Calculated properties

At the r²SCAN level, In2AlAs2Sb [P3m1] shows an E_f of -0.3 eV atom⁻¹.
At the SevenNet-l3i5 (machine-learned potential) level, Pb1 Si1 [F-43m] shows an E_f of 0.5 eV atom⁻¹.
According to PW91, Ga2NP [P3m1] (remark: doubtful: it includes the strain energy of another functional's geometry) has an E_f of -0.3 eV atom⁻¹.
According to PBE+D4, Cu2NCl [C2] has an E_f of 0.2 eV atom⁻¹.
According to GGA-PBEsol, Al1 Ga1 In1 Sb3 [P3m1] has an E_f of -0.1 eV atom⁻¹.
According to SCAN, HfZrVN3 [P3m1] (remark: doubtful: it includes the strain energy of another functional's geometry) has an E_f of -1.7 eV atom⁻¹.
At the r²SCAN level, Hf1 O9 Pb3 Ti2 [P4/mmm] (remark: doubtful: it includes the strain energy of another functional's geometry) shows an E_f of -2.7 eV atom⁻¹.
According to DFT-LDA, lead sulfide (PbS) [Cmcm] has an E_f of -0.6 eV atom⁻¹. In the lab, PbS (Fm-3m) shows a formation enthalpy of -100.4 kJ/mol (298 K).
According to PBE+D4, Al1 In1 O3 [R3] (remark: doubtful: it includes the strain energy of another functional's geometry) has an E_f of -2.3 eV atom⁻¹.
According to optB88-vdW, Ge3 Hf1 N8 Si1 Sn1 [Pm] has an E_f of -0.4 eV atom⁻¹.
At the GGA-PBE level, a 2D form of Mo3 S4 Se4 W1 (remark: doubtful: it includes the strain energy of another functional's geometry) shows an E_f of -0.7 eV atom⁻¹.
At the GGA-PBE level, As1 Ga1 In2 P2 [Imm2] shows an E_f of -0.3 eV atom⁻¹.
At the GGA-PBEsol level, TaNbS5 [Cm] (remark: doubtful: it includes the strain energy of another functional's geometry) shows an E_f of -0.7 eV atom⁻¹.
According to GGA-PBE, O5 Si1 Zn3 [P4/nmm] has an E_f of -1.8 eV atom⁻¹.
At the GGA-PBEsol level, CaZrO2Se [P4/mmm] shows an E_f of -2.5 eV atom⁻¹.
According to MACE-MPA-0 (machine-learned potential), Al1 N3 Sc1 Y1 [Imm2] has an E_f of -1.4 eV atom⁻¹.
At the SevenNet-0 (machine-learned potential) level, Ge1 Hf1 O8 Si1 Ti1 [I-4m2] shows an E_f of -2.7 eV atom⁻¹.
At the SevenNet-l3i5 (machine-learned potential) level, Hg1 Te5 Zn4 [I-4m2] shows an E_f of -0.4 eV atom⁻¹.
At the SevenNet-l3i5 (machine-learned potential) level, lithium zinc germanate (Li2ZnGeO4) [C2/m] shows an E_f of -1.8 eV atom⁻¹.
According to optB88-vdW, Ga2 Na1 Zn2 [I4/mmm] (remark: doubtful: it includes the strain energy of another functional's geometry) has an E_f of 0.0 eV atom⁻¹.
At the GGA-PBEsol level, Co2 Pd1 [P-3m1] shows an E_f of 0.1 eV atom⁻¹.
According to revPBE, Al6 As3 P1 Sb2 [P3m1] (remark: doubtful: it includes the strain energy of another functional's geometry) has an E_f of -0.1 eV atom⁻¹.
At the PBE+U level, Ca1 F12 K4 Ni3 [Cmmm] shows an E_f of -2.9 eV atom⁻¹.
At the DFT-LDA level, Ag1 In2 Li1 [F-43m] (remark: doubtful: it includes the strain energy of another functional's geometry) shows an E_f of -0.2 eV atom⁻¹.